Computed values

| Crystal | System | Theory | Remark | Result |
|---|---|---|---|---|
| substrate-free HfO2 film 8 cation layers thick, cut parallel to the (110) plane of the monoclinic P21/c crystal | 38 Å² surface cell, 3 O swapped for NH on each of the top and bottom faces | LDA on r2SCAN+rVV10 geometries | not checked against measurements; sensitive to the arrangement of H | absolute vacuum-level difference between the two surfaces 0.00 eV |
| vacuum-separated ZrO2 (010) slab containing 6 cation planes and constructed from the non-centrosymmetric orthorhombic structure (space group Pca2_1) | c as the polar axis, uptake of 1 NH3 per surface in a 27 Å² cell | HSE06 on r2SCAN+rVV10 geometries | not checked against measurements; sensitive to the arrangement of H | absolute vacuum-level difference between the two surfaces 0.00 eV; ionization potential change ΔI compared with the bare slab (bulk valence band top to vacuum level, both faces averaged) -2.03 eV |
| vacuum-separated Hf0.5Zr0.5O2 (001) slab containing 4 cation planes and constructed from the tetragonal structure (space group P42/nmc) | indices based on a 3.6 × 3.6 × 5.2 Å unit cell, layered Hf/Zr ordering, 2 adsorbed H2O per face, 26 Å² surface cell | HSE06 on r2SCAN+rVV10 geometries | not checked against measurements; it may have no barrier to the lower form; sensitive to the arrangement of H; only metastable | absolute vacuum-level difference between the two surfaces 0.60 eV; ionization potential change ΔI compared with the bare slab (bulk valence band top to vacuum level, both faces averaged) -2.38 eV |